Calculated properties

Q: What does DFT (PBEsol) give for 20 µm of 3C-AlGaN2, doped to 2.5e16 cm⁻³?
A: The energy above the binaries is 16.0 meV per atom.